According to SCAN, ThCr2Si2-type As$_2$LaNi$_2$ (ε$_{biax}$ = +1.5% in the (001) plane) has a density of states within about 0.2 eV of the Fermi energy of 0.434 states/eV per atom.

According to PBEsol, Co$_4$NbRh in F-43m has a density of states within about 0.2 eV of the Fermi energy of 1.576 states/eV per atom, a spin polarisation in the vicinity of the Fermi level of -62.96 % and a maximum site-projected spin moment of 1.400 μB.

According to HSE06, MoNiP$_2$ in P6$_3$/mmc has a density of states within about 0.2 eV of the Fermi energy of 0.196 states/eV per atom.

At the v2-sregTM level, Hf2TaNbC4 in Cmmm shows a density of states within about 0.2 eV of the Fermi energy of 0.282 states/eV per atom.

According to MS-PBEl, LiSn$_2$Y in I4/mmm has a density of states within about 0.2 eV of the Fermi energy of 0.343 states/eV per atom and an average Fermi velocity of 6.354 10⁵ m/s.

At the PBEsol level, Ge$_2$MgRh$_2$Sr in P-3m1 (constrained to the CaMgRh$_2$Ge$_2$ lattice) shows a density of states within about 0.2 eV of the Fermi energy of 0.521 states/eV per atom, a Drude ħω_p (rms average over x, y and z) of 4.763 eV, a free-carrier plasma energy in the ab plane of 5.390 eV, an ω$_p$ ∥ c of 3.156 eV, a ρ$_{0λ}$ averaged over transport directions of 12.89 10⁻¹⁶ Ω m² and a product of resistivity and electron mean free path in the ab plane of 10.63 10⁻¹⁶ Ω m².

According to TM, Sn5Si2C in P3m1 (at 2 GPa) has a density of states within about 0.2 eV of the Fermi energy of 0.290 states/eV per atom.

According to r2SCAN, GaPd$_2$Sc in P6$_3$/mmc has a density of states within about 0.2 eV of the Fermi energy of 0.611 states/eV per atom.

At the MS2 level, AlO$_2$Pd in P6$_3$/mmc (constrained to the PdGaO$_2$ lattice) shows a density of states within about 0.2 eV of the Fermi energy of 0.117 states/eV per atom.

At the PBEsol level, NbPtAl2 in P4/mmm shows a density of states within about 0.2 eV of the Fermi energy of 0.445 states/eV per atom and an average Fermi velocity of 4.370 10⁵ m/s.

At the PBEsol level, CuLaNiSi$_2$ in I-4m2 (constrained to the ZrNiCuSi$_2$ lattice) shows a density of states within about 0.2 eV of the Fermi energy of 0.579 states/eV per atom, a Drude ħω_p (rms average over x, y and z) of 4.601 eV, a free-carrier plasma energy in the ab plane of 4.263 eV, an ω$_p$ ∥ c of 5.210 eV, a ρ$_{0λ}$ averaged over transport directions of 10.52 10⁻¹⁶ Ω m² and a product of resistivity and electron mean free path in the ab plane of 10.64 10⁻¹⁶ Ω m².

At the LDA level, Cu$_2$GeSnY$_2$ in P-6m2 shows a density of states within about 0.2 eV of the Fermi energy of 0.354 states/eV per atom.

At the optB86b-vdW level, Mo$_5$NbZr$_2$ in C2/m (constrained to the Ti$_2$NbMo$_5$ lattice) shows a density of states within about 0.2 eV of the Fermi energy of 0.809 states/eV per atom.

According to PBEsol, SSc$_2$ in P-3m1 (uniaxial [1-100] strain of +3.6%) has a density of states within about 0.2 eV of the Fermi energy of 0.981 states/eV per atom, an average Fermi velocity of 2.222 10⁵ m/s, an E$_{strain}$ of 8.470 meV/atom and a uniaxial stress (+ tensile, − compressive) of 3.561 GPa.

At the PBEsol level, Al$_2$Ru in Pmmm shows a density of states within about 0.2 eV of the Fermi energy of 0.190 states/eV per atom, a Drude ħω_p (rms average over x, y and z) of 3.726 eV, a free-carrier plasma energy in the ab plane of 4.116 eV, an ω$_p$ ∥ c of 2.788 eV, a ρ$_{0λ}$ averaged over transport directions of 23.53 10⁻¹⁶ Ω m² and a product of resistivity and electron mean free path in the ab plane of 19.09 10⁻¹⁶ Ω m².

According to AM05, NbCu2Pt in P4/mmm has a density of states within about 0.2 eV of the Fermi energy of 1.222 states/eV per atom and an average Fermi velocity of 3.047 10⁵ m/s.